Simulation summary

a free-standing (-101) film of 8 cation layers cut from monoclinic (P21/c) Hf0.5Zr0.5O2, Hf and Zr in alternate planes, with 1 × (O added as a peroxide) on each face per 35 Å² cell by HSE06 on r2SCAN+rVV10 geometries (remark: this method missed its lab check; the k-mesh can miss a band edge) => IP (bulk VBM, higher-vacuum-level side) 9.09 eV, E_vac − E_VBM(bulk) on the side with the lower vacuum level 7.83 eV
gaseous Se(OMe)2 by PBE0-D3(BJ) => electric dipole moment 0.60 D, ε_HOMO -6.40 eV, calculated HOMO–LUMO gap 5.57 eV, ZPVE 221.0 kJ/mol, standard molar entropy S°_m(298 K) 355 J/(mol K), strongest infrared absorption peak, harmonic wavenumber 1051 cm^-1
a-InGaZnO4 model prepared by cooling at 3 K/ps, O atom (bonded to 3 In; 3.71 Å from the defect) at interstitial H (charge -1; as a hydroxyl; nearest metals In at 2.5 Å, In at 2.5 Å, In at 2.7 Å, Zn at 2.8 Å and Zn at 2.8 Å) by LAK on r2SCAN geometries (remark: such values missed their lab check; a learned potential made the glass; it may ionize in a larger cell; metals trap two of the electrons, and in HSE06 such forms are almost never as stable as charge +1; includes a lasting rearrangement of the glass) => C_Q(¹⁷O) 3.19 MHz
CH2OH* fragmentation step giving CH2* + OH* on a TiN(100) slab with an N/Ti mixed termination by optB88-vdW//rev-vdW-DF2 (remark: the same calculation in rev-vdW-DF2 missed its lab check) => barrier height from the adsorbed reactant to the transition state 0.71 eV
Ge(110), with one H on each top Ge atom, etch step (*Ge)(*GeH)2GeF + HCl(g) → (*Ge)(*GeH)GeClF + *GeH2 (HCl breaking the Ge-Ge chain bond), 1.36 nm² cell by RPBE//r2SCAN+rVV10 (remark: r2SCAN+rVV10 missed its lab check on barriers) => forward barrier from the adsorbed state 2.12 eV, transition-state energy minus the sum of the isolated reactant energies 2.03 eV, reverse activation energy 1.01 eV
gas-phase DI channel e⁻ + NiCl2(OH2) → 2e⁻ + NiCl(OH2)⁺ + Cl by r2SCAN-D4//ωB97X-D3(BJ) (remark: not checked against measurements; an electronic state is unsure) => thermodynamic threshold energy at 0 K 11.44 eV
post-reactive complex for GaF3 + AlI3 → GaF2I + AlFI2 (ligand exchange, gas phase), singlet state by ωB97X-D3(BJ) => molar entropy at 298 K and 1 bar referenced to the isolated reactants -153.5 J/(mol K), d(Ga–I) of the additional bond between the reactants 2.58 angstrom, Mayer bond index of the additional Ga–I bond joining the two reactants 0.70, d(F–Al) of the additional bond between the reactants 1.76 angstrom, Mayer bond index of the additional F–Al bond joining the two reactants 0.72, overall charge on the first reactant's atoms by Hirshfeld (stockholder) partitioning -0.32 e
CH3 adsorbed on H-terminated Si(100)-(2×1) with one H per dimer atom, molecular adsorption, coverage 0.85 nm⁻² by ωB97M-V//r2SCAN+rVV10 (remark: not checked against measurements; at best metastable, as a reacted form is lower in r2SCAN+rVV10; a bond of the surface opens) => ΔE_ads (negative means binding) -1.12 eV
aqueous [Cu(C3H2O4)(OH)(H2O)2]⁻, square pyramidal, doublet, ligand bound by 2 carboxyl O; ligand, in any protonation state: malonate by ωB97M-V/SMD//B3LYP-D4 with no outer waters => lowest copper–carboxyl oxygen Wiberg bond order 0.21, largest copper–carboxyl oxygen Wiberg bond order 0.22, Cu–OH Wiberg bond index 0.32, WBI_min(Cu–OH2) 0.05, greatest Cu–Ow Wiberg index among the water ligands 0.14
gaseous PdOBr, name: bromooxopalladium by binary-encounter-Bethe (BEB) theory on Hartree-Fock orbitals with an ωB97M-V threshold (remark: not checked against measurements; its ionization threshold is unsure; Hartree-Fock's electronic state may differ from DFT's) => total electron ionization (EI) cross-section maximum 10.1 Å², electron energy at the peak of the ionisation cross section 74 eV
SrTiO3 in the perovskite structure with 1 La and 1 Al substituting for Sr and Ti, respectively, per 4 f.u., lowest-energy configuration found, (111) film under +2% biaxial strain, space group P1 by r2SCAN+rVV10 (remark: not checked against measurements; for one orientation of the dopants) => mean Al–X distance (X = bonded atom) 1.940 angstrom, shortest bond distance involving aluminum 1.925 angstrom, effective coordination number of Al 6, maximum Al displacement from the ideal position 0.02 angstrom, maximum O displacement from the ideal position 0.32 angstrom
amorphous Ta2O5 with 4.7×10¹⁴ OH/cm², reaction O-[C3H9Si]* + Ru(EtCp)2 → O-Ru(EtCp)* + [C3H9Si]EtCp (Ru(EtCp)2 = bis(ethylcyclopentadienyl)ruthenium) at a full inhibitor layer of (dimethylamino)trimethylsilane (bound by SiMe3(NMe2) + H* → SiC3H9* + C2H7N; 3.9 per nm²), 1.27 nm² surface unit cell by ωB97M-V//r2SCAN+rVV10 (remark: not checked against measurements; crowded by its periodic images; from a constrained structure, not a true saddle; one patch of a glass that a learned potential made; the slab has a lower form) => activation energy Ea referenced to the adsorbed state 6.64 eV
β-Si3N4(0001) with 6.0 Cl and 6.0 NH per nm², surface N atom (bonded to 3 Si; 3.2 Å below the surface's top heavy atom; one of 12 alike) by r2SCAN+rVV10 => bond distance R(N–Si) 1.73 angstrom
*CH3NH → *CH3N + *H on NiSi2(111) (Si-terminated) by optB88-vdW//rev-vdW-DF2 (remark: not checked against measurements) => ΔE_rxn (species adsorbed separately) 0.88 eV
gas-phase reaction FeCp2 + H2O → FeCp(OH) + CpH by r2SCAN-D4//PBE0-D3(BJ) (remark: not checked against measurements; the products need a change of spin; the barrier from the reactants' complex may be much higher) => enthalpy of activation at 298 K (one step, relative to separated reactants) 177.9 kJ/mol
amorphous Si2N2O with 1.7 NH2, 3.4 OH and 3.4 NH per nm², reaction NH2* + aniline → NHPh* + NH3 (surface group's replacement), 1.18 nm² surface cell by r2SCAN+rVV10 (remark: its edge-sharing tetrahedra may be unusually reactive; one patch of a glass that a learned potential made) => post-reaction bond distance R(Si-N) of the newly formed bond 1.71 angstrom
gas-phase dissociative electron attachment e⁻ + ZnMe(OAc) → Zn(OAc)⁻ (rearranged) + CH3 by ωB97M-V//ωB97X-D3(BJ) (remark: not checked against measurements) => thermodynamic threshold energy at 0 K 1.37 eV
MoO2(acac)2/CH3OH thermal ALD process for Mo on Mo(110), doses: 10 Pa for 2 s then 100 Pa for 10 s, with 5 s purges, acac: acetylacetonate by a mean-field microkinetic model on optB88-vdW//rev-vdW-DF2 (worse than guessing on published processes) (remark: this model missed its lab check; the model has no sink for the precursor's carbon, so any that stays limits growth; no growth of Mo, with solid C favoured; that may be false, as this functional puts deposition too far uphill) => net Mo GPC at 100 °C 0.00 atoms/nm², net Mo GPC at 200 °C 0.00 atoms/nm², net Mo GPC at 300 °C 0.00 atoms/nm², net Mo GPC at 400 °C 0.00 atoms/nm²
Cl loss from SiClN(C(CH3)(NCH3))(CH3)* to give SiN(C(CH3)(NCH3))(CH3)* + Cl* on the Ni/Si-terminated (111) facet of NiSi by r2SCAN+rVV10//rev-vdW-DF2 (remark: not checked against measurements) => ΔE_rxn (species adsorbed separately) -1.11 eV
Ga3≡N• dangling bond near the Si3N4/polar GaN interfaces, depth 1.0 Å in the GaN, N-polar (000-1) face against Si3N4, interface 2 by TASK (remark: one site in one model; shallow levels aren't counted) => most stable defect charge state with the Fermi energy at the valence-band maximum of GaN 0.00 e, thermodynamically stable charge state at EF = E_CBM in GaN -1 e
S-decorated O vacancy near the interface of amorphous HfO2 on amorphous In3GaZn2O8, 0.1 Å into the a-HfO2 from interface 1 by TASK (remark: one site in one model; one charge is only metastable; the glass itself may hold the carrier; the same calculation in HSE06 missed its lab check) => (+1/0) charge transition level above the VBM of amorphous In3GaZn2O8 -0.08 eV
aqueous cleavage of the Si-C bond of Si(OH)3-C2H5 (a cluster model of a low-k film, as made or after a plasma) by HF, associative attack at 1 molar etchant, with 3 more water molecules included explicitly by r2SCAN-D4/SMD//B3LYP-D4 (remark: this method missed its lab check; the change with temperature is unreliable) => log₁₀(k_TST/s⁻¹) per bond (80 °C, [etchant] = 1 M) -10.4
amorphous ZrF4, reaction Zr* + 4 F* + 4 HCl(g) → Zr vacancy + ZrCl4(g) + 4 HF(g) at a top Zr atom (originally bonded to 6 F), 1.39 nm² cell by ωB97M-V//r2SCAN+rVV10 (remark: r2SCAN+rVV10 missed its lab check on which materials etch; one site of one small amorphous model) => overall reaction energy per atom removed 3.85 eV
orthorhombic-phase (100) Hf0.5Zr0.5O2 on top of a-SiO2, Zr atom (bonded to 6 O at 2.08 to 2.56 Å; 1.7 Å from the defect's centre; 6.3 Å into the orthorhombic Hf0.5Zr0.5O2 from the interface) at an O vacancy (charge -2; 5.7 Å into the orthorhombic Hf0.5Zr0.5O2 from the interface) in a stack by HSE06 (remark: one small model of the interface; the alloy is an ordered stand-in) => ground-state Zr partial charge from intrinsic atomic orbitals 1.09 e
Co native oxide surface model: wurtzite CoO(0001), 5.7 OH/nm², all bridging, reaction BuPO3H2 → O2P(OH)Bu* + H* (by O-H scission; BuPO3H2 = butylphosphonic acid), 1.40 nm² surface unit cell by rev-vdW-DF2//r2SCAN+rVV10 (remark: not checked against measurements; this method nearly closes the oxide's gap) => reaction energy before product desorption, relative to the separated reactants, with the surface annealed -2.57 eV
aqueous-phase B–O bond scission by HF2⁻ in the borosilicate glass model cluster [B(OH)3-OSiH3]⁻, 1 M etchant, +3 explicit H2O, dissociative route by r2SCAN-D4/SMD//B3LYP-D4 (remark: this method missed its lab check; continuum solvation is poor at so high a charge) => Δ‡G at 25 °C (greatest increase from the reactants or any preceding local minimum) 34.8 kJ/mol, log₁₀(k_TST/s⁻¹) per bond (25 °C, [etchant] = 1 M) 6.7
rhombohedral barium titanate, boron at the barium position (BBa), at the chemical-potential limit giving the lowest formation energy, Δμ(B) = -0.65 eV, Δμ(Ba) = -2.82 eV (elemental references) by r2SCAN with HSE06 band edges (remark: not checked against measurements) => formation energy (charge +1, Fermi level at VBM) -0.97 eV, defect formation energy E^f for a mid-gap Fermi level 1.01 eV
β-Ga2O3 (C2/m) with Zr on 1.67% of the Ga sites (6.3×10²⁰ cm⁻³), periodic array of neutral dopants, site beside 6 O, at the undoped r2SCAN lattice, no spin-orbit coupling by TASK on r2SCAN geometries (remark: the same calculation in HSE06 missed its lab check) => EF − EV 4.857 eV, energy upshift ΔE of the fundamental absorption edge 0.806 eV, electron conductivity effective mass 0.411 m0, Drude plasma frequency 1.46 eV
defect complex of Ti_Zn and H near the interface of amorphous Al2O3 on amorphous InGaZn4O7, 2.3 Å into the a-InGaZn4O7 from interface 1 by HISS (remark: one site in one model; shallow levels aren't counted; includes a wider rearrangement of the stack; a lower state of another sort isn't counted) => stable charge state at the VBM of amorphous InGaZn4O7 3 e, q(EF = E_CBM), a-InGaZn4O7 1 e
reaction vtms* → Si(CH3)3* + CH2CH* on Al-terminated θ-CuAl2(001), vtms: vinyltrimethylsilane, SiC5H12 by harmonic transition-state theory on rev-vdW-DF2 (remark: this method missed its lab check on barriers) => lg(k_fwd/s⁻¹) at 200 °C 0.1, lg(k_fwd/s⁻¹) at 300 °C 2.2, lg(k_fwd/s⁻¹) at 400 °C 3.7, log10 of the backward rate constant in site⁻¹ s⁻¹ at 300 °C and unit coverages 1.4, log10 of the reaction probability per gas-surface collision at 300 °C -3.2
the third transition state in the aqueous cleavage of the Ge-O bond of GeCl2(OH)-OGeH3 (a cluster model of GeO2) by water, 3 further explicit waters, in pure water, associative path; at this point: H transfer by B3LYP-D4/C-PCM => r(Ge–O_leaving) 1.891 angstrom, imaginary frequency magnitude 610 cm^-1
clean GaN(11-20), reaction In(CH3)3(g) → In(CH3)2* + CH3* (dissociative adsorption; In(CH3)2 goes to the N atom and CH3 to the Ga atom) at two bonded surface atoms (bare Ga and bare N), 1.14 nm² cell by transition-state theory on rev-vdW-DF2//r2SCAN+rVV10 (remark: r2SCAN+rVV10 missed its lab check on barriers; a lower path may exist) => common logarithm of the barrier-crossing frequency per free site, in s⁻¹, from the gas at 1 Torr and 1100 °C 3.9, log₁₀ of the first-order rate constant for reaction from the adsorbed state, in s⁻¹, at 700 °C 11.4, log₁₀ of the first-order rate constant for reaction from the adsorbed state, in s⁻¹, at 900 °C 11.7, log₁₀ of the first-order rate constant for reaction from the adsorbed state, in s⁻¹, at 1100 °C 12.0